{"formula": "ScAlIn2O6", "sg": "R3", "case": "-1.2% biaxial strain in the (10-10) plane", "xc": "DFT (r2SCAN)", "electron effective mass m* [mₑ]": 0.35}